transition-state theory on optB88-vdW//r²SCAN+rVV10 gives (1-ethyl-1,4-cyclohexadiene)(ethylbenzene)ruthenium adsorbed on a full inhibitor layer of butanethiol (bound by BuSH → C4H9S* + ½ H2; 6.1 per nm²) on bare Cu(111) (1.48 nm² cell) (remark: not checked against measurements; with estimated vibrations) a log10 of the rate constant for non-dissociative desorption in s⁻¹ at 150 °C of 10.2, a log10 of the rate constant for non-dissociative desorption in s⁻¹ at 250 °C of 12.0 and a log10 of the rate constant for non-dissociative desorption in s⁻¹ at 350 °C of 13.1.
transition-state theory on ωB97M-V//r²SCAN+rVV10 gives tetrakis(dimethylamido)hafnium adsorbed on a full inhibitor layer of pinacolborane (bound by HBpin + H* → BC6H12O2* + H2; 3.3 per nm²) on amorphous HfO₂ with 6.7 OH/nm² (1.19 nm² of surface per supercell) (remark: not checked against measurements; one patch of a glass that a learned potential made; with estimated vibrations) a log10 of the rate constant for non-dissociative desorption in s⁻¹ at 150 °C of 11.3 and a log10 of the rate constant for non-dissociative desorption in s⁻¹ at 250 °C of 12.8.
transition-state theory on rev-vdW-DF2//r²SCAN+rVV10 gives H2 adsorbed on a full inhibitor layer of 1,3-dimethylimidazol-2-ylidene (bound by IMe → C5H7N2* + ½ H2; 3.4 per nm²) on pristine (100) surface of TiN (1.78 nm² of surface per supercell) (remark: r2SCAN+rVV10 missed its lab check on layers' densities and losses) a log10 of the rate constant for non-dissociative desorption in s⁻¹ at 350 °C of 13.0 and a log10 of the rate constant for non-dissociative desorption in s⁻¹ at 450 °C of 13.0.
transition-state theory on r²SCAN+rVV10 gives trichloro(cyclopentadienyl)hafnium adsorbed on a full inhibitor layer of butanethiol (bound by BuSH → C4H9S* + ½ H2; 6.1 per nm²), less one molecule per cell, on W(110) (clean surface) (1.48 nm² of surface per supercell) (remark: not checked against measurements; the reference layer relaxed to a lower form; with estimated vibrations) a log10 of the rate constant for non-dissociative desorption in s⁻¹ at 150 °C of 12.6.
transition-state theory on optB88-vdW//r²SCAN+rVV10 gives HfCl4 adsorbed on a full inhibitor layer of (dimethylamino)trimethylsilane (bound by SiMe3(NMe2) + H* → SiC3H9* + C2H7N; 2.5 per nm²) on α-cristobalite SiO₂(101) with 4.9 Q³ silanols per nm² (1.63 nm² of surface per supercell) (remark: not checked against measurements; with estimated vibrations) a log10 of the rate constant for non-dissociative desorption in s⁻¹ at 150 °C of 11.7 and a log10 of the rate constant for non-dissociative desorption in s⁻¹ at 250 °C of 12.7.
transition-state theory on ωB97M-V//r²SCAN+rVV10 predicts that HfCl4 adsorbed on β-Si₃N₄(0001) terminated with 6.0 Cl/nm² and 6.0 NH/nm² (1.50 nm² of surface per supercell) (remark: not checked against measurements) has a log10 of the rate constant for non-dissociative desorption in s⁻¹ at 150 °C of 12.9.